{"compound": "amorphous phase of InGaZnO4 (270 K/ps quench)", "system": "In atom (neighbours O at 2.05, 2.07, 2.17, 2.24 and 2.26 Å; nearest metal Ga at 3.11 Å; 2.27 Å from the defect) at an O vacancy (charge +2; the missing O was bonded to 3 In; nearest metals In at 2.3 Å, In at 2.5 Å, In at 2.7 Å, In at 3.2 Å and Ga at 3.5 Å)", "method": "HSE06 on r2SCAN geometries", "remark": "such values missed their lab check, which had only other elements; a learned potential made the glass", "quadrupole coupling C_Q of ¹¹⁵In [MHz]": 337, "field-gradient asymmetry η": 0.28}
{"compound": "amorphous In2O3", "system": "In atom (with a share of the trapped electrons; neighbours O at 2.11, 2.24, 2.24 and 2.27 Å; nearest metal In at 2.87 Å; 3.12 Å from the defect) at interstitial H (charge -1; as a hydroxyl; nearest metals In at 2.6 Å, In at 2.7 Å, In at 3.0 Å, In at 3.1 Å and In at 3.2 Å)", "method": "r²SCAN", "remark": "such values missed their lab check, which had only other elements; a learned potential made the glass; it may ionize in a larger cell; metals trap two of the electrons, and in HSE06 such forms are almost never as stable as charge +1; includes a lasting rearrangement of the glass", "quadrupole coupling C_Q of ¹¹⁵In [MHz]": 293, "field-gradient asymmetry η": 0.63}
{"compound": "amorphous indium gallium zinc oxide with an atomic ratio of In:Ga:Zn = 1:2:1", "system": "In atom (bonded to 5 O; to 6 O without the defect; 3.41 Å from the defect) at an O vacancy (charge +2; the missing O was bonded to 2 In and 1 Ga; nearest metals Ga at 2.0 Å, In at 2.0 Å, In at 2.9 Å, In at 3.4 Å and Ga at 3.5 Å)", "method": "LAK on r2SCAN geometries", "remark": "such values missed their lab check, which had only other elements; a learned potential made the glass; includes a lasting rearrangement of the glass", "quadrupole coupling C_Q of ¹¹⁵In [MHz]": -271}
{"compound": "amorphous indium gallium zinc oxide with an atomic ratio of In:Ga:Zn = 2:1:1", "system": "In atom (bonded to 6 O; 3.84 Å from the defect) at an O vacancy (charge +2; the missing O was bonded to 1 In and 2 Ga; nearest metals In at 2.0 Å, Ga at 2.6 Å, Ga at 2.7 Å, Zn at 3.1 Å and Zn at 3.3 Å)", "method": "HSE06 on r2SCAN geometries", "remark": "such values missed their lab check, which had only other elements; a learned potential made the glass; the sign means little, as η is near 1", "quadrupole coupling C_Q of ¹¹⁵In [MHz]": 249}